Simulation summary

[HSE06] iron monoboride (space group Cmcm, #63), (001) biaxial strain, ε = -1.2% (remark: doubtful): total energy per atom referenced to zero strain = 2.477 meV atom⁻¹, mean in-plane stress σ∥ (positive = tensile) = -4.532 GPa
[r2SCAN] Ga2In3P3As2 (space group Imm2, #44), (001) biaxial strain, ε = -1%: total energy per atom referenced to zero strain = 1.617 meV atom⁻¹, mean in-plane stress σ∥ (positive = tensile) = -1.070 GPa
[PBEsol] SnIn2ZnO6 (space group R3, #146), under uniaxial strain of +2.4% in the [0001] direction, other dimensions fixed: total energy per atom referenced to zero strain = 4.350 meV atom⁻¹, axial stress under uniaxial loading (tensile positive) = 4.747 GPa
[PET-OMAD-S+D3(BJ) (machine-learned potential)] BaAu2O4 (space group I41/a), -1.2% uniaxial strain along [001]: total energy per atom referenced to zero strain = 1.086 meV atom⁻¹, axial stress under uniaxial loading (tensile positive) = -1.910 GPa
[SevenNet-l3i5+D3(BJ) (machine-learned potential)] AlLuY2O6 (space group R-3, #148), (10-10) biaxial strain, ε = -1%: total energy per atom referenced to zero strain = 1.972 meV atom⁻¹, mean in-plane stress σ∥ (positive = tensile) = -2.648 GPa
[LDA] rhombohedral Al4C3 (space group R-3m), -1.5% uniaxial strain along [1-100], other dimensions held: total energy per atom referenced to zero strain = 2.887 meV atom⁻¹, axial stress under uniaxial loading (tensile positive) = -5.361 GPa
[LDA] L10 NiFe (space group P4/mmm), +3% uniaxial strain along [100], other dimensions held (remark: doubtful): total energy per atom referenced to zero strain = 11.36 meV atom⁻¹
[r2SCAN] MnPt5 (space group Cmmm), +2% biaxial strain in the (010) plane, other dimensions held (remark: doubtful: two programs disagree under PBEsol): total energy per atom referenced to zero strain = 18.77 meV atom⁻¹
[r2SCAN] Ag4KCsRb2S4 (space group C2/m, #12), (100) plane strained biaxially by +2%, remaining dimensions unchanged: total energy per atom referenced to zero strain = 7.558 meV atom⁻¹, mean in-plane stress σ∥ (positive = tensile) = 2.104 GPa
[r2SCAN] Al2PSb (space group P-4m2), +2% biaxial strain in the (110) plane: total energy per atom referenced to zero strain = 6.529 meV atom⁻¹, mean in-plane stress σ∥ (positive = tensile) = 2.078 GPa
[PET-OMat-S+D3(BJ) (machine-learned potential)] copper metasilicate (space group Pmma, #51), under uniaxial strain of -3% in the [010] direction (remark: not the ground state): total energy per atom referenced to zero strain = 10.32 meV atom⁻¹, axial stress under uniaxial loading (tensile positive) = -9.580 GPa
[PBEsol] zinc-blende mercury selenide, under uniaxial strain of -1.5% in the [111] direction: total energy per atom referenced to zero strain = 1.146 meV atom⁻¹, axial stress under uniaxial loading (tensile positive) = -0.845 GPa
[vdW-DF-cx] SrSeO4 (space group I41/a), -1.5% biaxial strain in the (001) plane: total energy per atom referenced to zero strain = 2.952 meV atom⁻¹, mean in-plane stress σ∥ (positive = tensile) = -2.293 GPa
[PBEsol] K2TlCl3 (space group Immm), +0.5% biaxial strain in the (100) plane: total energy per atom referenced to zero strain = 0.162 meV atom⁻¹, mean in-plane stress σ∥ (positive = tensile) = 0.166 GPa
[MACE-MPA-0+D3(BJ) (machine-learned potential)] GaInO3 (space group Cmc21, #36), under uniaxial strain of -0.75% in the [100] direction: total energy per atom referenced to zero strain = 0.404 meV atom⁻¹, axial stress under uniaxial loading (tensile positive) = -1.353 GPa
[CHGNet 0.3.0 (machine-learned potential)] Mo5Ta (space group P2/m, #10), under uniaxial strain of +1% in the [100] direction: total energy per atom referenced to zero strain = 0.454 meV atom⁻¹, axial stress under uniaxial loading (tensile positive) = 0.896 GPa
[GFN1-xTB (tight binding)] Al3GaAs3Sb (space group Cm, #8), (100) biaxial strain, ε = -1%: total energy per atom referenced to zero strain = 1.766 meV atom⁻¹, mean in-plane stress σ∥ (positive = tensile) = -1.259 GPa
[PET-OMat-S (machine-learned potential)] Zr2TaNbGe2 (space group Immm), +3% biaxial strain in the (001) plane: total energy per atom referenced to zero strain = 27.96 meV atom⁻¹, mean in-plane stress σ∥ (positive = tensile) = 7.433 GPa
[MACE-MPA-0 (machine-learned potential)] Al6PdCa (space group P4/mmm, #123), (001) plane strained biaxially by -2.4%, remaining dimensions unchanged: total energy per atom referenced to zero strain = 11.93 meV atom⁻¹, mean in-plane stress σ∥ (positive = tensile) = -4.386 GPa
[r2SCAN] ordered ZnS0.5Te0.5 (space group R3m, #160), applied [0001]–[1-100] shear of +5.4%: total energy per atom referenced to zero strain = 5.580 meV atom⁻¹, shear stress = 1.400 GPa
[rVV10] ordered MoS0.25Te1.75 (space group P3m1, #156), under uniaxial strain of -1% in the [0001] direction: total energy per atom referenced to zero strain = 0.413 meV atom⁻¹, axial stress under uniaxial loading (tensile positive) = -0.532 GPa
[MACE-MPA-0 (machine-learned potential)] C (space group Fd-3m), -2.4% uniaxial strain along [111]: total energy per atom referenced to zero strain = 11.35 meV atom⁻¹, axial stress under uniaxial loading (tensile positive) = -27.43 GPa
[r2SCAN] copper, applied [001]–[110] shear of +5.4% (remark: doubtful): total energy per atom referenced to zero strain = 9.567 meV atom⁻¹
[PET-OMat-S (machine-learned potential)] RhCoTa (space group C2/m, #12), (001) plane strained biaxially by -1.5%, remaining dimensions unchanged: total energy per atom referenced to zero strain = 11.38 meV atom⁻¹, mean in-plane stress σ∥ (positive = tensile) = -8.907 GPa